DFT results

clean Si(001)-2×1, with its top layer of Sb, reaction Ge (adatom) + Sb (top layer) → Ge (top layer) + Sb (adatom) (an adatom's exchange into the top layer), 2.36 nm² cell by transition-state theory on HSE06-D3(BJ)//r2SCAN+rVV10 (remark: not checked against measurements) -> log₁₀ of the first-order rate constant for barrier crossing at 400 °C, in s⁻¹ 5.0, log₁₀ of the first-order rate constant for barrier crossing at 600 °C, in s⁻¹ 6.7, log₁₀ of the first-order rate constant for barrier crossing at 800 °C, in s⁻¹ 7.8, log₁₀ of the first-order rate constant for barrier crossing at 1000 °C, in s⁻¹ 8.5
Ni2Al3 in P-3m1, No. 164, Ni excess of 0.2 at.% by RPBE + transition-state theory with r2SCAN vibrations (remark: the same calculation in r2SCAN missed its lab check on diffusion in compounds; leaves out a mechanism that could be faster; a lower path may exist) -> diffusion activation energy Q of Al in the c direction at 300 °C (net atomic transport, not tracer) 3.15 eV, log₁₀(D_c / cm² s⁻¹) for net Al transport at 100 °C (non-tracer) -44.4, log₁₀(D_c / cm² s⁻¹) for net Al transport at 300 °C (non-tracer) -29.6, log₁₀(D_c / cm² s⁻¹) for net Al transport at 400 °C (non-tracer) -25.5
gaseous RuI2(CO)4⁻, doublet, in loosely held pieces, anion of: tetracarbonyldiiodoruthenium by ωB97X-D3(BJ) -> minimum Ru-I distance 2.701 Å, minimum Ru-C distance 1.875 Å
amorphous form of In2O3, O atom (bonded to 3 In; 3.98 Å from the defect) at interstitial H (charge +1; as a hydroxyl; nearest metals In at 2.7 Å, In at 2.7 Å, In at 2.8 Å, In at 3.1 Å and In at 3.3 Å) by HSE06 on r2SCAN geometries (remark: such values missed their lab check; a learned potential made the glass; includes a lasting rearrangement of the glass) -> ¹⁷O quadrupole coupling constant (C_Q) 4.83 MHz